Nb2NiSi2 (space group No. 71), vanadium substitutional on niobium, 7.14% V doping | r²SCAN | density of states within about 0.4 eV of the Fermi level 0.336 states/eV per atom